Computed values

- Al15CrC12 (R3m, rhombohedral), double counting: fixed, bands: r2scan, kelvin: 600: r²SCAN+DMFT at 600 K with a fixed double counting, paramagnetic paramagnet's gap by DMFT 0.0 eV, paramagnet's largest lasting local moment along one axis by DMFT 2.29 μB, largest instantaneous local moment along one axis by DMFT 2.72 μB
- LiFeTaS3 (P3m1): r²SCAN+rVV10 density 5.78 g/cm³, cohesive energy 5.10 eV/atom
- (110) FeThY2C3 surface (P4/mmm, tetragonal): r2SCAN surface energy 1.0 J/m²
- Ge2B2O7 (C2, monoclinic): r2SCAN shear modulus 33 GPa, Young's modulus 79 GPa